r2SCAN+rVV10 run on Pb₂TeSe [No. 166] finished: magnetization M = 0.00 μ_B/atom
r²SCAN run on KTaO₂ [No. 194] finished: magnetization M = 0.00 μ_B/atom
r²SCAN run on Tl₃HgO₄ [No. 221] finished: magnetization M = 0.00 μ_B/atom
r²SCAN run on Ba₂Pb₂Ti₃O₁₀ [No. 42] finished: magnetization M = 0.00 μ_B/atom
r²SCAN run on Mg₂TiO₃ [No. 194] finished: magnetization M = 0.00 μ_B/atom
r²SCAN run on LuCu4Sc3O4Se4 [P4mm] finished: magnetization M = 0.00 μ_B/atom
r²SCAN run on ScTi₂B₂N₂ [No. 194] finished: magnetization M = 0.00 μ_B/atom
HSE06+D3 run on tellurium(IV) oxide [No. 43] finished: magnetization M = 0.00 μ_B/atom
r2SCAN+rVV10 run on LiMg₂Ga₂AlTe₅ [No. 63] finished: magnetization M = 0.00 μ_B/atom
r2SCAN+D4 run on niobium(IV) telluride [No. 194] (remark: the magnetic order is undecided) finished: magnetization M = 0.00 μ_B/atom
PBEsol run on MgW₆O₁₂ [No. 146] finished: magnetization M = 0.00 μ_B/atom
r2SCAN+rVV10 run on Rb₃NaCuSiAs₃ [No. 174] finished: magnetization M = 0.00 μ_B/atom
r2SCAN+rVV10 run on HfNb2Bi [P42/mmc] finished: magnetization M = 0.00 μ_B/atom
r²SCAN run on Ni₂FeS₃ [No. 193] finished: magnetization M = 0.00 μ_B/atom
r²SCAN run on Cs₃CuSiTe₃Se [No. 8] finished: magnetization M = 0.00 μ_B/atom
r²SCAN run on BiAs [Pnma] finished: magnetization M = 0.00 μ_B/atom
r2SCAN+U run on NiWO(PO₄)₂ [No. 62] (remark: the magnetic order is undecided) finished: magnetization M = 0.15 μ_B/atom
r²SCAN run on MgZnSiO₄ [No. 146] finished: magnetization M = 0.00 μ_B/atom
r²SCAN run on Zn₂PdV₂O₈ [No. 2] finished: magnetization M = 0.00 μ_B/atom
r²SCAN run on Cs₃GaO₃ [No. 14] finished: magnetization M = 0.00 μ_B/atom
r²SCAN run on MgAl₂SiAs₄ [No. 31] finished: magnetization M = 0.00 μ_B/atom
r2SCAN+U run on MnFe₃O₅ [No. 63] (remark: the magnetic order is undecided) finished: magnetization M = 0.00 μ_B/atom
HSE06 run on CaLu₂O₄ [No. 10] finished: magnetization M = 0.00 μ_B/atom
r²SCAN run on LiMg₃SnB₄H [No. 156] finished: magnetization M = 0.00 μ_B/atom
r²SCAN run on ReOs₃B₄ [No. 187] finished: magnetization M = 0.00 μ_B/atom
r2SCAN+rVV10 run on Hg₃TaF₆ [No. 12] finished: magnetization M = 0.00 μ_B/atom
r²SCAN run on zinc metavanadate [No. 60] finished: magnetization M = 0.00 μ_B/atom
r²SCAN run on vasilite (Pd₁₆S₇) finished: magnetization M = 0.00 μ_B/atom
r²SCAN run on Ra3Bi4O12 [P4/mmm] finished: magnetization M = 0.00 μ_B/atom
r2SCAN+rVV10 run on NaLaO2 [I41/amd] finished: magnetization M = 0.00 μ_B/atom
r²SCAN run on SrCa₃Si₈ [No. 164] finished: magnetization M = 0.00 μ_B/atom
r²SCAN run on Ag₅Zn₄Al [No. 166] finished: magnetization M = 0.00 μ_B/atom